{"formula": "clean, distorted cubic TaN(100) surface", "case": "surface Ta atom (bonded to 5 N, and to N of the adsorbate; 0.5 Å below the adsorbate-free surface's top heavy atom; one of 2 alike) beside intact adsorbed NH2, surface coverage 0.65 nm⁻²", "xc": "r²SCAN ΔSCF on r²SCAN+rVV10 geometries", "remark": "its lab check passed, but had no case like this; the thin slab distorts; the surface is metastable, as it has a lower form; the slab is probably too thin, so it may be 0.4 eV off; its calibration, in a metal, may not carry over", "core-level Ta 4f7/2 binding energy (from the Fermi level, calibrated to one measured line) [eV]": 23.78}
{"formula": "amorphous SiO2 with 4.1 OH groups/nm²", "case": "Ta atom (bonded to 5 Cl, and to O of the surface) of intact adsorbed TaCl5, surface coverage 0.69 nm⁻²", "xc": "r²SCAN ΔSCF on r²SCAN+rVV10 geometries", "remark": "its lab check passed, but had no case like this; one small patch, and a learned potential made the glass; the surface is metastable, as it has a lower form; its calibration, in a metal, may not carry over; less sure for a transition metal in a compound", "core-level Ta 4f7/2 binding energy (from the vacuum level of the adsorbate-free surface, calibrated to one measured line) [eV]": 32.87}